At the r2SCAN+rVV10 level, a Pnma IrSi(011)/Pm-3m Rb3AuO(100) stack shows a smallest cross-interface atomic separation of 1.62 angstrom and an interfacial dipole of 3.08 eV.
According to r2SCAN+rVV10 with HSE06 band edges, a bilayer with PtO2 on top of MoSe2 (remark: this method failed a lab check: barrier for holes) has a valence band offset of MoSe2 with respect to PtO2 of 2.44 eV.
At the r2SCAN+rVV10 level, a Fm-3m Cu(100)/Pnma Ca2Si(011) stack, lattice match 3 shows a smallest cross-interface atomic separation of 2.43 angstrom and an interfacial dipole of 2.49 eV.
At the r2SCAN+rVV10 level, a Pmc21 AlInN2(010) [wurtzite (10-10)]/I4/mmm Bi2O2Se(112) stack, lattice match 2 shows an interface separation energy of 1.74 J m-2, a smallest cross-interface atomic separation of 2.29 angstrom and an interfacial dipole of -0.241 eV.